{"formula": "YIn4N5", "sg": "I4/m", "case": "-0.75% biaxial strain in the (001) plane", "xc": "mBJ", "effective mass of electrons [m0]": 0.18}
{"formula": "SnGeSTe", "sg": "R3m", "case": "+2.25% shear strain between [1-100] and [0001]", "xc": "rev-vdW-DF2", "remark": "doubtful: the gap is so narrow that the bands may be inverted", "effective mass of electrons [m0]": 0.18}
{"formula": "BaSrZr2O6", "sg": "Imm2", "case": "at 16 GPa", "xc": "DFT (PBEsol)", "effective mass of electrons [m0]": 0.64}
{"formula": "BaHg2Si2Se7", "sg": "Pc", "case": "+3% biaxial strain in the (001) plane, other dimensions held", "xc": "DFT (PBEsol)", "effective mass of electrons [m0]": 0.32}
{"formula": "InGaScAlO6", "sg": "Cm", "case": "+0.75% biaxial strain in the (001) plane", "xc": "DFT (PBEsol)", "effective mass of electrons [m0]": 0.32}
{"formula": "ordered W0.25Mo0.75Te2", "sg": "P-6m2", "case": "+1% uniaxial strain along [1-100]", "xc": "rVV10", "remark": "doubtful", "effective mass of electrons [m0]": 0.55}
{"formula": "zinc metastannate", "sg": "C2/m", "xc": "DFT-LDA", "effective mass of electrons [m0]": 0.13}
{"formula": "CSi5N8", "sg": "I-4", "case": "-1.5% uniaxial strain along [001]", "xc": "GFN1-xTB (tight binding)", "effective mass of electrons [m0]": 0.94}
{"formula": "Li2TaNbO6", "sg": "R-3", "case": "-2% uniaxial strain along [1-100]", "xc": "PW91", "remark": "doubtful", "effective mass of electrons [m0]": 0.61}
{"formula": "ordered Cd0.5Zn0.5Se", "sg": "Cm", "xc": "DFT-LDA", "effective mass of electrons [m0]": 0.06}
{"formula": "spinel Sn3N4", "sg": "Fd-3m", "case": "at 3 GPa", "xc": "DFT (PBEsol)", "effective mass of electrons [m0]": 0.11}
{"formula": "wurtzite copper(I) chloride", "case": "-0.8% uniaxial strain along [1-100]", "measured": "unstrained CuCl (F-43m): electron mass 0.43 m_e", "xc": "GFN1-xTB (tight binding)", "effective mass of electrons [m0]": 0.40}
{"formula": "InGaSSe", "sg": "P3m1", "case": "+3% biaxial strain in the (0001) plane, other dimensions held", "xc": "GLLB-SC", "effective mass of electrons [m0]": 0.14}
{"formula": "CTi2O6", "sg": "C2", "xc": "DFT (PBEsol)", "remark": "doubtful", "effective mass of electrons [m0]": 1.87}
{"formula": "Si2GeO6", "sg": "C222", "case": "-2.4% biaxial strain in the (001) plane", "xc": "DFT (PBE)", "effective mass of electrons [m0]": 0.54}
{"formula": "CaZnTe2", "sg": "R-3m", "xc": "DFT (PBE)", "effective mass of electrons [m0]": 0.24}
{"formula": "BaSi6N8", "sg": "Imm2", "case": "+1.8% shear strain between [001] and [010]", "xc": "DFT (PBEsol)", "effective mass of electrons [m0]": 1.06}
{"formula": "perovskite rubidium manganese fluoride", "xc": "LAK", "effective mass of electrons [m0]": 0.47}
{"formula": "Li16Ta2N8O", "sg": "R-3", "case": "+1.5% biaxial strain in the (0001) plane", "xc": "DFT (PBE)", "effective mass of electrons [m0]": 0.80}
{"formula": "Sb2AsPO10", "sg": "C2", "case": "-1.5% uniaxial strain along [001]", "xc": "revPBE+D3(BJ)", "effective mass of electrons [m0]": 0.56}
{"formula": "ordered Cd0.5Zn0.5Te", "sg": "P-4m2", "xc": "DFT (PBEsol)", "effective mass of electrons [m0]": 0.07}
{"formula": "Mg2GeSiN4", "sg": "Pc", "case": "+1% uniaxial strain along [100]", "xc": "DFT-LDA", "effective mass of electrons [m0]": 0.32}
{"formula": "BeCd3S2Se2", "sg": "P3m1", "case": "-0.5% biaxial strain in the (11-20) plane", "xc": "PW91", "effective mass of electrons [m0]": 0.13}
{"formula": "CuHV2O6", "sg": "R3", "xc": "DFT (PBEsol)", "effective mass of electrons [m0]": 1.17}